rhombohedral Cd4SeF6 (space group R-3m, #166) by r2SCAN meta-GGA → ab-plane effective electron mass 0.22 m_e, effective electron mass in the c direction 0.30 m_e